First-principles data

r²SCAN+rVV10 gives As2NiSr3 in Pnma a Ni 3d electron count per atom (filled states) of 9.1, a mean energy of the filled nickel 3d states measured from the Fermi level of -1.34 eV, an As 4s electron count per atom (filled states) of 1.8, a mean energy of the filled arsenic 4s states measured from the Fermi level of -10.68 eV, an As 4p electron count per atom (filled states) of 4.7 and a mean energy of the filled arsenic 4p states measured from the Fermi level of -2.69 eV. r²SCAN+rVV10 gives Ag3InBr2Cl6 in C2/m an average volume per atom of 24.3 Å³ per atom. r2SCAN gives Cu2Mg2Zn in Immm a Drude plasma frequency of 7.62 eV, a Fermi-surface rms average of vF of 10.3 ×10⁵ m/s, a λ × ρ0 of 9.23 ×10⁻¹⁶ Ω m², a smallest intraband plasma frequency of 6.03 eV, a largest principal value of ωp of 9.08 eV and a resistivity scaling figure of merit ρλ for the best axis of 6.79 ×10⁻¹⁶ Ω m². r²SCAN+rVV10 predicts that ordered TaTe1.5Se0.5 in P-6m2 has a magnetization M of 0.25 μB per atom. r2SCAN predicts that CuO8P2V in P21/m has an electron effective mass mn* (density of states) of 6.5 m0, a CB effective density of states at room temperature of 4.2e+20 cm⁻³, an energy difference from the first conduction band to the next with the same spin of 0.00 eV, a hole effective mass of 7.0 m0, a hole density-of-states effective mass of 6.8 m0 and a valence band effective density of states Nv at room temperature of 4.5e+20 cm⁻³. r²SCAN+rVV10 predicts that CrNbS5 in P21/m has a density of states at the Fermi energy of 0.25 per eV per atom. r²SCAN shifted to the HSE06 gap gives Na3PrS6Tm2 in C2/m a refractive index n for 589 nm light polarised normal to (001) of 2.22, a refractive index at 589 nm for light polarized along a of 2.37 and a refractive index at 589 nm for light polarized along b of 2.37. r2SCAN gives V4Co2N in Fd-3m an average volume per atom of 11.2 Å³ per atom.